Calculated properties

AlP (space group F-43m), Cd on Al's site at the intrinsic stacking fault on (111), charge -1, relative to its site in the bulk on the polar fault's lower-energy side | HSE06 on r²SCAN geometries (VASP) (remark: not checked against measurements; uncertain by about 0.005 eV from the potential step across the fault) | E<sub>seg</sub> (hexagonal stacking, 0.4 Å from the fault midplane toward the cation face) 0.003 eV | site energy E<sub>site</sub> in hexagonal (ABA) stacking at a distance of 2.8 Å from the central plane of the fault in the anion-face direction -0.021 eV
a 5-atom Ag cluster on monolayer WSe2, unreacted with the surface | PBEsol (remark: the same calculation in r2SCAN+rVV10 missed its lab check; the program warned about an electronic state; the flat form isn't level) | energy of the heaped or upright form less the flat-lying form 0.03 eV
Sn(NMe2)4 adsorbed on fluorinated monoclinic ZrO2(-111), with 18.0 F per nm², non-dissociative adsorption, θ = 0.75 nm⁻² | RPBE-D3//r²SCAN+rVV10 (remark: not checked against measurements; the surface is metastable, as it has a lower form; a bond of the surface opens) | ΔE<sub>ads</sub> (negative means binding) -2.38 eV
aqueous [In(C2H4N4)(H2O)5]³⁺, octahedral, singlet, ligand bound by 1 ring N, protonated at ring N; ligand, in any protonation state: 3-amino-1,2,4-triazole | B3LYP-D4/C-PCM with 12 explicit outer waters | average In–N(ring) bond length 2.210 Å | mean In–O(H2O) bond length 2.209 Å | number of H-bonds donated by the solute to the outer waters 11 | hydrogen-bond number N<sub>HB</sub> (donor: outer waters, acceptor: solute) 2
amorphous In-Ga-O with In:Ga = 1:1, O atom (bonded to 2 In and 1 Ga; 3.77 Å from the defect) at an O vacancy (charge +2; the missing O was bonded to 3 In and 1 Ga; nearest metals In at 2.2 Å, Ga at 2.3 Å, In at 2.5 Å, In at 2.6 Å and Ga at 3.8 Å) | HSE06 on r²SCAN geometries (remark: such values missed their lab check; a learned potential made the glass) | electric quadrupole coupling constant C_Q of the O-17 nucleus -3.13 MHz
Ir(111) with an adatom, reaction Ir(hfac)* + Hhfac(g) → Ir(hfac)2* + 0.5 H2(g) at the added Ir atom (originally bonded to 3 Ir), 1.59 nm² cell | r²SCAN+rVV10 (remark: not checked against measurements) | reaction energy ΔE for taking up the ligand -2.28 eV
amorphous In-Ga-Zn-O (In:Ga:Zn = 4:1:1), In atom (neighbours O at 2.13, 2.22, 2.25, 2.27 and 2.36 Å; H at 1.91 Å; nearest metal Ga at 3.17 Å; 1.91 Å from the defect) at an O vacancy holding one H (charge +1; as H on metal; the missing O was bonded to 3 In and 1 Ga; nearest metals In at 2.1 Å, Ga at 2.2 Å, In at 2.3 Å, In at 2.7 Å and Zn at 3.0 Å) | r²SCAN ΔSCF (remark: not checked against measurements; a learned potential made the glass; without the cell's charged background, about 0.2 eV higher per unit of positive charge) | In 3d chemical shift in binding energy, referenced to the average of all In sites in the defect-free film 0.49 eV
amorphous In-Ga-Zn oxide (In:Ga:Zn = 2:1:2), Zn atom (bonded to 4 O at 1.93 to 2.08 Å), defect-free, quenched sample 4 | r²SCAN (remark: such values missed their lab check; a learned potential made the glass; the sign means little, as η is near 1) | ⁶⁷Zn quadrupolar coupling constant C_Q 22.8 MHz | EFG asymmetry parameter η 0.90
Si(OH)<sub>3</sub>-OH(aq) hydrolysis via Si–O scission, +3 explicit H2O, pure H2O, associative | ωB97M-V/C-PCM//B3LYP-D4 (remark: this method missed its lab check; the change with temperature is unreliable) | log10 of the per-bond transition state theory rate in s⁻¹ at 80 °C in pure H2O -3.3 | log10 of the per-bond transition state theory rate in s⁻¹ at 160 °C in pure H2O -2.1
Ta<sub>3</sub>PbS<sub>6</sub> (space group P6<sub>3</sub>/mcm), r2SCAN-optimized geometry | PBEsol | ⟨v<sub>F</sub>⟩ 3.98 ×10⁵ m/s
CdF2(111), reaction Cd* + 2 F* + SiCl4(g) → Cd vacancy + CdFCl(g) + SiFCl3(g) at a top Cd atom (originally bonded to 7 F), 1.50 nm² cell | ωB97M-V//r²SCAN+rVV10 (remark: r2SCAN+rVV10 missed its lab check on which materials etch) | overall reaction energy per atom removed 3.32 eV
O<sub>3</sub> on the bare RuAl(110) surface, coverage 1.00 per nm², reacted: split into 3 × O (on Al and Ru), 2 O-O bonds opened | rev-vdW-DF2 | shortest bond from adsorbate O to surface Ru 2.02 Å
amorphous InGaZnO4 with 6.9 OH per nm², reaction HfCl4 → HfCl3* + Cl* at a full inhibitor layer of aniline (bound by aniline + OH* → C6H6N* + H2O; 4.3 per nm²), 1.16 nm² cell | r²SCAN+rVV10 (remark: an unconfirmed saddle; one patch of a glass that a learned potential made; the slab has a lower form) | reacting Hf-O distance at the transition state 2.12 Å | reacting Cl-Ga distance at the transition state 2.77 Å | reacting Hf-Cl distance at the transition state 3.32 Å | reacting O-Ga distance at the transition state 1.94 Å
polar orthorhombic HfO<sub>2</sub> (No. 29) with 3.12% of the anions replaced by N and 1.56% of the O sites vacant to balance charge, (111)-oriented film, -2% biaxial strain, Hf<sub>32</sub>O<sub>61</sub>N<sub>2</sub> supercell | r²SCAN+rVV10 | average QTAIM atomic charge of Hf 2.71 e | average QTAIM atomic charge of O -1.36 e | average QTAIM atomic charge of N -1.73 e
outdiffusion of hydrogen at the Al<sub>3</sub>Ta(110) surface with Al termination, hydrogen at 1.4 atoms per nm², moving from its lowest energy minimum at depths of 2.15 to 4.3 Å to its lowest at depths up to 2.15 Å | r²SCAN+rVV10 on rescaled rev-vdW-DF2 geometries (remark: not checked against measurements) | overall ΔE‡ (no ZPE correction) 0.37 eV
wet-chemical oxidation of the germanium–silicon bond in Ge(OH)<sub>3</sub>–SiH<sub>3</sub> (SiGe cluster model) by aqueous peracetic acid, 3 additional explicit water molecules, 1 M etchant, stepwise oxidation | r²SCAN-D4/SMD//B3LYP-D4 (remark: this method missed its lab check; in ωB97M-V/SMD it lies below a neighboring minimum, so is no barrier from that side) | G<sub>rel</sub> of the 3rd TS (Ge-Si bond-breaking step, T = 25 °C, zero at isolated reactants) 59.6 kJ mol⁻¹